First-principles data

Within DFT-PBE, a free-standing 2D crystal of Zn3SiGe2Cl18 is found to have an electron affinity (EA) of 5.19 eV.
Al3AsSb2 (010) (Imm2, No. 44) (19.0 Å film) was studied in DFT (LDA), where its electron affinity (EA) equals 4.56 eV.
Within revTPSS, orthorhombic SnS (010) (Pnma, No. 62) (10.1 Å film) is found to have an electron affinity (EA) of 4.19 eV. In experiments on SnS (Pnma), the electron affinity is 3.65 eV (single crystal, 300 K, XPS and IPES).
Within DFT-PBE, α-Al2O3 (10-11) (R-3c, No. 167) (9.9 Å film) is found to have an electron affinity (EA) of 3.45 eV. In experiments on Al2O3 (phase not stated), the electron affinity is 1.35 eV.
Within DFT-HSE06, the point defect P_{S} (site 2 of 3) in a sheet of Mo2S3Se (8.33% P) (remark: doubtful) is found to have an electron affinity (EA) of 5.33 eV.
Within DFT-HSE06, a (11-20) film of Sr2NF (about 8 Å thick ({110} on the underlying cubic axes)) is found to have an electron affinity (EA) of 1.61 eV.
A free-standing 2D crystal of In4Se3S (C2/m, No. 12) (1 layer) was studied in revPBE+D3 (remark: doubtful), where its electron affinity (EA) equals 4.08 eV.
A free-standing 2D crystal of BaBiS2F was studied in DFT-PBE, where its electron affinity (EA) equals 4.51 eV.